Computed values

When Ba on Hf's site next to a vacancy of O in monoclinic HfO2 (space group P21/c) (charge 0, on the O site with 3 Hf at 2.04 to 2.14 Å) is calculated with r2SCAN (remark: such values missed their lab check), the initial-state O 1s binding-energy shift from the perfect crystal (one atom 3.0 Å from the defect's centre) is 0.10 eV, the initial-state O 1s binding-energy shift from the perfect crystal (one atom 3.1 Å from the defect's centre) is 0.16 eV, the initial-state O 1s binding-energy shift from the perfect crystal (one atom 3.4 Å from the defect's centre) is -0.54 eV, the initial-state O 1s binding-energy shift from the perfect crystal (one atom 3.5 Å from the defect's centre) is -0.62 eV, the initial-state O 1s binding-energy shift from the perfect crystal (one atom 3.7 Å from the defect's centre) is -0.01 eV and the initial-state O 1s binding-energy shift from the perfect crystal (one atom 3.8 Å from the defect's centre) is 0.13 eV.